Simulation summary

Task: estimate the mBEEF result for Zn_Cd (site 2 of 7) in MgCd₇S₄Se₄ [No. 1] (sublattice concentration 1/14) (remark: doubtful: it includes the strain energy of another functional's geometry).
Answer: substitution energy 0.0 eV

Task: estimate the HSE06 hybrid DFT result for Hf_Zr in ZrF₄ [No. 141] (sublattice concentration 1/8) (remark: doubtful).
Answer: substitution energy -0.1 eV

Task: estimate the WC result for Sc_Pt in pyrite-type PtN₂ (sublattice concentration 1/8) (remark: doubtful: it includes the strain energy of another functional's geometry).
Answer: substitution energy -2.2 eV

Q: What does DFT (PBEsol) give for Cd_In (next to 1 P and 3 Sb) in In₃Ga₃PSb₅ [No. 8] (sublattice concentration 1/9)?
A: The substitution energy is 0.4 eV.

Q: What does r2SCAN+SOC give for In_Hg (4-fold site) in Cs₅Hg₁₉ [No. 87] (sublattice concentration 1/19) (remark: doubtful: it includes the strain energy of another functional's geometry)?
A: The substitution energy is 0.4 eV.

Task: estimate the DFT (PBEsol) result for Ta_Ti in TiV₃In₂C₂ [No. 156] (sublattice concentration 1/4).
Answer: substitution energy 0.6 eV

Q: What does r2SCAN meta-GGA give for B_C in Zr₂TiC [No. 187] (sublattice concentration 1/8)?
A: The substitution energy is 1.2 eV.

Q: What does HSE06 hybrid DFT give for Hg_Al in Ga₃AlPAs₃ [No. 7] (sublattice concentration 1/4)?
A: The substitution energy is 1.8 eV.

Q: What does PET-OMat-S (machine-learned potential) give for Ag substituting for Cu in Pt4Cu2Al9 [P-1] (1 in 4)?
A: The substitution energy is 0.5 eV.

Task: estimate the vdW-DF-C09 result for Ta_Os in Li₂NbOsO₆ [No. 148] (sublattice concentration 1/4) (remark: not the ground state; doubtful: it includes the strain energy of another functional's geometry).
Answer: substitution energy -7.0 eV

Q: What does rVV10 give for S_Te (site 3 of 4) in Nb₂MoSe₂Te₄ [No. 156] (sublattice concentration 1/16)?
A: The substitution energy is -1.4 eV.

Q: What does PET-MAD-S 1.6 (machine-learned potential) give for Nb_Ti (site 2 of 2) in Ti₄GaC₂As [No. 187] (sublattice concentration 1/16)?
A: The substitution energy is 0.3 eV.